Simulation summary

Q: What does DFT-r2SCAN give for Ge on P's site in Ga3AlP4 in P-43m (an ordered alloy)?
A: The Bader charge of the Ge atom in charge state +1 is -0.56 e, the Bader charge of the Ge atom in charge state 0 is -0.67 e and the Bader charge of the Ge atom in charge state -1 is -0.93 e.